First-principles data

FePt2(001) surface in I4/mmm, slab thickness = 11.3 Å; PBEsol+SOC; vacuum work function: 5.3 eV
Sr2NiCu in R3m, point defect V_Sr^0 (site 2 of 2), 28-atom supercell; BEEF-vdW; DOS within ~0.4 eV of E_F: 0.691 states/eV per atom
Hf4TiMoSi4 in P4/m; mBEEF; DOS within ~0.4 eV of E_F: 0.497 states/eV per atom; ΔE_mix vs. P4/m Hf5MoSi4 and P4/m Ti5MoSi4: -16.87 meV atom⁻¹
Zr2Co2Li in Immm; PET-OMat-S (machine-learned potential); V/N: 16 Å³ per atom
MoN in P31c, Mg substituting for Mo (site 1 of 2), 1 in 24; r²SCAN+SOC (remark: doubtful: it includes the strain energy of another functional's geometry); substitution energy: -0.8 eV
Sc2H2ClBr3 in P3m1, point defect S_Br (site 3 of 3), on 1 of 12 sublattice sites; rVV10 (remark: doubtful: the moment doesn't fit the electron count, so bands are partly filled on this k-mesh); total spin moment m_s of the cell: 0.556 μB; max. atomic spin moment m_s: 0.178 μB
CuSn4 in Ccce; BEEF-vdW; computed bandgap energy: 0.0 eV
Y5AgIn4(101) surface in P4/mmm, slab thickness = 10.5 Å; BLYP; DOS within ~0.2 eV of E_F: 1.030 states/eV per atom
LaAgSb2 in P4/nmm, neutral Sb vacancy (8-fold site), 32-atom cell, from the pure elements; rev-vdW-DF2 (remark: doubtful: it includes the strain energy of another functional's geometry); formation energy E_f: 1.2 eV
CaMgC3 in Pmn2_1; LDA; V/N: 14 Å³ per atom
montebrasite (LiHAlPO5), point defect Sb_P, on 1 of 4 sublattice sites; r2SCAN; substitution energy: 5.5 eV
K3Ag3As2 in R-3m; vdW-DF3-opt2; computed bandgap energy: 1.1 eV